Crystal & Space group & Case & Method & Result \\
\hline
Y2GeSiO7 & Cm & +1.5% biaxial strain in the (010) plane & DFT (PBE) & strain energy 3.790 meV/atom; mean biaxial stress (tension positive) 3.079 GPa \\
HfTa2Nb4N7 & Cm & +1% biaxial strain in the (001) plane, other dimensions held & PET-MAD-S 1.6 (machine-learned potential) & strain energy 4.042 meV/atom; mean biaxial stress (tension positive) 5.766 GPa \\
zinc-blende InSb & F-43m & -1.2% uniaxial strain along [111] & DFT (PBE) & strain energy 0.967 meV/atom; uniaxial tensile stress (negative in compression) -0.720 GPa \\
GeS2 & - & free-standing 2D crystal, -0.8% in-plane biaxial strain & DFT (PBE) & strain energy 1.665 meV/atom; mean in-plane 2D stress (positive = tensile) -0.604 N/m \\